Simulation summary

Task: estimate the GGA-PBEsol result for the Ru(C) defect in 3C-silicon carbide in F-43m (charge state q = 0) (remark: from a small supercell, whose images affect the defect strongly).
Answer: on-site force constant of Ru (in any direction) 25.6 eV/Å²

Task: estimate the HSE result for Ru on Ga's site in zinc-blende GaAs in F-43m (charge +1) (remark: from a small supercell, whose images affect the defect strongly).
Answer: on-site force constant of Ru (in any direction) 17.0 eV/Å²